Simulation summary

Calculations on Mg2MnI6 (P-31m) with DD-RSH-CAM yield a magnetization M of 0.56 μB per atom.
With HSE06, we obtain for an orthorhombic Fe4Co(010) slab (Fmmm) (4.0 Å thick film) a magnetization M of 2.72 μB per atom.
Calculations on Rb2NaMnO4 (P21/m) with r2SCAN+rVV10 yield a magnetization M of 0.25 μB per atom.
Calculations on orthorhombic NbCo6Al5 (Cmmm) with HSE06 yield a magnetization M of 0.31 μB per atom.
Calculations on Ti8Co5Ir3 (I4/mmm) with HSE12 yield a magnetization M of 0.47 μB per atom.
With HSE06, we obtain for tetragonal Pt4NiAg (P4/mmm) a magnetization M of 0.33 μB per atom.
With r2SCAN, we obtain for TaMnCo2 (Fm-3m) a magnetization M of 1.50 μB per atom.
With PBEsol, we obtain for a (0001) film of Ru2IrO6 (about 8 Å thick ({111} on the underlying cubic axes), with Se for the outermost O) a magnetization M of 0.33 μB per atom.
Calculations on a cubic Co4InO8(001) slab (F-43m) (12.2 Å thick film) with HSE06 yield a magnetization M of 0.08 μB per atom.
Calculations on a tetragonal GdFe2B2(100) slab (I4/mmm) (5.4 Å thick film) with PBEsol+SOC yield a magnetization M of 1.88 μB per atom.
Calculations on a tetragonal Ru2CoNi2Al5(110) slab (P4/mmm) (6.2 Å thick film) with HSE06 yield a magnetization M of 0.06 μB per atom.
With mTASK, we obtain for CdI2-type cobalt(II) bromide a magnetization M of 1.00 μB per atom.
With PBEsol, we obtain for the (110) surface of PuBi (Fm-3m) (6.7 Å film) (remark: not the ground state) a magnetization M of 2.61 μB per atom.
Calculations on monoclinic Ca5MnP4 (Cm) with HSE12s (remark: not the ground state) yield a magnetization M of 0.50 μB per atom.
Calculations on tetragonal Fe4CoGa (P4/mmm) with N12 yield a magnetization M of 1.77 μB per atom.
With r2SCAN, we obtain for a tetragonal BaCoGe(101) slab (P4/nmm) (14.8 Å thick film) (remark: doubtful: the cell isn't fully relaxed) a magnetization M of 0.23 μB per atom.
With r2SCAN+rVV10, we obtain for monoclinic Co5Ni2 (C2/m) a magnetization M of 1.51 μB per atom.
Calculations on rhombohedral Ru5Co2 (R-3m) with PBEsol yield a magnetization M of 0.45 μB per atom.
Calculations on NdN (Fm-3m) with PBEsol yield a magnetization M of 1.48 μB per atom. Measurements on it find a saturation moment per atom of 1.55 μB (NaCl type, 0 K).
Calculations on orthorhombic Mg2NiS2O2 (Cmmm) with PBEsol yield a magnetization M of 0.05 μB per atom.
Calculations on MnFePt6Ni (Fmm2) with r2SCAN yield a magnetization M of 1.11 μB per atom.
With r2SCAN, we obtain for the (101) surface of MnFe2Ni3 (P4/mmm) (7.2 Å film) a magnetization M of 1.94 μB per atom.
With HSE12s, we obtain for the (110) surface of RhNi4 (I4/mmm) (7.2 Å film) (remark: doubtful: the run may have ended in a false, metastable or unconverged electronic or spin state) a magnetization M of 1.10 μB per atom.
Calculations on tetragonal CoPd3Ni4 (I4/mmm) with HISS yield a magnetization M of 0.75 μB per atom.